First-principles data

Ba6Sr2Cu7CoO24 (Pmm2); DFT-r2SCAN; mean Bader charge (Ba): 1.59 e; mean Bader charge (Sr): 1.64 e; mean Bader charge (Cu): 1.38 e; mean Bader charge (Co): 1.74 e; mean Bader charge (O): -1.01 e
Na2NiSeS (Cmc21); DFT-r2SCAN; mean Bader charge (Na): 0.85 e; mean Bader charge (Ni): 0.34 e; mean Bader charge (Se): -0.97 e; mean Bader charge (S): -1.06 e
KPd2Te3 (R-3m); r²SCAN+rVV10; mean Bader charge (K): 0.81 e; mean Bader charge (Pd): -0.21 e; mean Bader charge (Te): -0.13 e
La4Pd12Si (Im-3m); DFT-r2SCAN; mean Bader charge (La): 1.55 e; mean Bader charge (Pd): -0.57 e; mean Bader charge (Si): 0.66 e